First-principles data

Crystal  Space group  Method  Result
NaLaO2  I41/amd  r2SCAN meta-GGA  volume 16 Å³/atom
Zr₅Sn₄(10-12) slab  P6₃/mcm  r2SCAN meta-GGA  surface energy 1.5 J/m2